We ran PBEsol ΔSCF on r²SCAN+rVV10 geometries on a C atom (in C2H5Al; bonded to 2 H, C and Al) of reacted AlEt3 (split into C2H5Al (on W) and 2 × C2H5 (on W)) on pristine W(110) (coverage 0.88 per nm²) (remark: its lab check passed, but had no case like this; other products may be lower; a charge-transfer final state, so the main line may lie higher) and found that its EB(C 1s) (EF = 0, calibrated to one experimental line) is 283.82 eV.

We ran optB88-vdW on rev-vdW-DF2 geometries on an ordered monolayer of the thiol C8H18S (R-SH → RS* + ½ H2, R = octyl) on pristine Co(0001) (5.44 molecules per nm², 2 per cell) (remark: not checked against measurements; noisy by about 0.05 eV) and found that its bare-surface work function Φ0 is 5.23 eV.

When Si on the Hf site adjacent to F on the O site in monoclinic HfO₂ (charge -1, on the O site with 4 Hf at 2.14 to 2.25 Å, atom: Hf with 6 O at 2.00 to 2.20 Å and 1 F at 2.17 Å, 2.2 Å from the defect) is calculated with PBEsol ΔSCF on r²SCAN geometries (remark: such values missed their lab check, which had only other elements; the frozen core may make Hf's shifts 10 to 20% too large; less sure, as charge may have moved towards the hole), the Hf 4f XPS chemical shift relative to the defect-free host is -0.26 eV.

When one F atom replacing one O atom in amorphous Ga-Zn oxide (Ga:Zn atomic ratio 1:1) (at an O site originally bonded to Ga at 1.79 Å, Zn at 1.90 Å, Zn at 1.95 Å, Fermi level at the conduction band minimum, against ½F2 and ½O2) is calculated with HISS (remark: a learned potential made the glass; not checked against measurements; one site in one model; includes a lasting rearrangement of the glass), the energy of formation for charge state -1 is 0.12 eV.

When Ga on Zn's site next to a vacancy of Zn in InGaZnO4 in P2/m (Ga and Zn ordered in rows, charge 0, spin 1/2, about Cs symmetry, nucleus: Zn with 4 O at 1.96 to 2.02 Å, 4.38 Å from the atom with the most spin) is calculated with r²SCAN on HSE06 geometries (remark: this charge is never the stable one), the eQV_zz/h (⁶⁷Zn) is 6.18 MHz and the site spin magnetisation (Voronoi-cell integration) is 0.005 electrons.

When CF3COOH adsorbed on amorphous Al2O3 with 7.2 OH per nm² (1.11 nm² cell) is calculated with rev-vdW-DF2//r²SCAN+rVV10 (remark: not checked against measurements; one patch of a glass that a learned potential made; the slab has a lower form), the adsorption energy of the intact molecule, negative when bound is -1.24 eV.

We ran DD-PBE0 on interstitial H in amorphous In-Ga-Zn-O with an In:Ga:Zn atomic ratio of 5:1:3 (remark: a learned potential made the glass; the activation energy is too high, to judge by measurements) and found that its σ(Em) for long-range migration from the deepest site, over samples, q = +1 is 0.15 eV.

When the etch step (*Si)2Si(OH)2 + HF(g) → (*Si)SiF(OH)2 + *SiH (HF breaking the Si-Si back bond; once the site has reacted with 1 H2O) on Si(100)-(2×1):H with one H on each dimer atom (1.18 nm² cell) is calculated with rev-vdW-DF2//r²SCAN+rVV10 (remark: not checked against measurements), the E_ads before reaction (negative = bound) is -0.40 eV and the reaction energy from the separated reactants to the product is -1.14 eV.

When ion-pair production in the gas phase (e + SiH₃(NSi₂H₆) → SiH₂(NSi₂H₆)⁺ + H⁻ + e) is calculated with PBE0-D3(BJ)//ωB97X-D3(BJ) (remark: not checked against measurements), the thermochemical threshold at 0 K is 9.79 eV.

When the initial uptake of HfCl4 after the inhibitor aniline (100 Pa; a full layer wherever it stays) on clean NiAl(110) vs. a-SiO₂ with 4.1 OH/nm² (precursor at 10 Pa) is calculated with transition-state theory on r²SCAN+rVV10 (no better than guessing on published processes) (remark: this method missed its lab check on sticking probabilities; first steps on ideal surfaces, not a film's selectivity; one patch of a glass that a learned potential made; the limits are for a further step that takes 1 s or no time; the slab has a lower form; this approach missed its lab check on selectivity; uptake on NiAl(110) may be too high), the lower bound of log10 of the NiAl(110)-to-SiO₂ uptake-rate ratio at 150 °C is -22.2, the lower bound of log10 of the NiAl(110)-to-SiO₂ uptake-rate ratio at 250 °C is -21.1, the lower bound of log10 of the NiAl(110)-to-SiO₂ uptake-rate ratio at 350 °C is -20.3, the upper limit of the base-10 logarithm of the uptake rate on NiAl(110) relative to SiO₂ at 150 °C is -14.5, the upper limit of the base-10 logarithm of the uptake rate on NiAl(110) relative to SiO₂ at 250 °C is -12.5 and the upper limit of the base-10 logarithm of the uptake rate on NiAl(110) relative to SiO₂ at 350 °C is -11.1.

When the reaction O-H* + MoCl5 → O-MoCl4* + HCl at a full inhibitor layer of benzotriazole (bound by benzotriazole + OH* → C6H4N3* + H2O; 2.1 per nm²), less one molecule per cell, on a-SiO₂ with a surface OH coverage of 4.1 per nm² (1.45 nm² cell) is calculated with HSE06-D3(BJ)//r²SCAN+rVV10 (remark: not checked against measurements; one patch of a glass that a learned potential made; the reference layer relaxed to a lower form; the slab has a lower form), the energy of the transition state with respect to the separated reactants is -0.17 eV, the transition-state energy relative to the adsorbed state is 0.84 eV, the transition-state energy difference between the inhibited and uninhibited surfaces (inhibited − uninhibited, each at its best site) is 0.34 eV, the ΔE, separated reactants → adsorbed products is -0.30 eV and the reaction energy between isolated reactants and isolated products is -0.09 eV.

We ran HSE06 hybrid DFT on a Si monovacancy adjacent to C on the Si site in beta-Si₃N₄ (charge 0, spin 1, about C1 symmetry, nucleus: N with 2 Si at 1.63 to 1.64 Å, 2.97 Å from the atom with the most spin) (remark: the ground state is unsure) and found that its a_iso(¹⁴N) is 7.35 MHz, its b(¹⁴N) in A∥ = a + 2b is 2.07 MHz, its e²Qq/h (¹⁴N) is -0.96 MHz, its η is 0.38, its site spin magnetisation (Voronoi-cell integration) is 0.085 electrons and its s-orbital spin population in the atom's PAW sphere is 0.006 electrons.

When monoclinic (P21/c) HfO2 with Y on 6.25% of the cation sites, Sc on 6.25% of the cation sites and compensating vacancies on 3.12% of the O sites (stress-free, one quasi-random Hf28Y2Sc2O62 cell) is calculated with r²SCAN+rVV10, the average Bader charge of Y is 2.25 e, the average Bader charge of Hf is 2.72 e, the average Bader charge of Sc is 2.11 e and the average Bader charge of O is -1.37 e.

When a ferroelectric Pca2_1 Hf₀.₅Zr₀.₅O₂(111) film sandwiched between Ru(0001) electrodes under short-circuit conditions (6 cation planes thick, ordered alloy, hcp Ru strained to fit the film, abrupt single-domain model, polarization counted from cubic fluorite, with Nb in place of all the outermost cations and 1/2 O added for each outermost cation at its top interface) is calculated with PBEsol on r²SCAN+rVV10 geometries (remark: not checked against measurements), the change in mean electron barrier of both interfaces on polarization reversal (Pup − P_down) is 0.10 eV and the energy of the up-polarized state relative to the down-polarized state is -0.48 J m⁻².

We ran optB88-vdW//rev-vdW-DF2 on MoOBr3 adsorbed on Si-terminated hexagonal MoSi2(10-11) (remark: the same calculation in rev-vdW-DF2 missed its lab check on binding energies; the surface itself rearranges; some starts fell apart, so it may be short-lived) and found that its harmonic Gibbs free energy of adsorption at 10 Pa and 200 °C is -1.86 eV, its harmonic Gibbs free energy of adsorption at 10 Pa and 300 °C is -1.54 eV and its harmonic Gibbs free energy of adsorption at 10 Pa and 400 °C is -1.23 eV.

When Gd on the Cd site in wurtzite CdSe in P6₃mc, #186 (with the pure elements as reservoirs) is calculated with rev-vdW-DF2 with HSE06 band edges (remark: the guest's 4f shell is frozen; not checked against measurements), the midgap formation energy is -2.60 eV and the ground-state defect charge for EF − EV = Eg/2 is 1 e.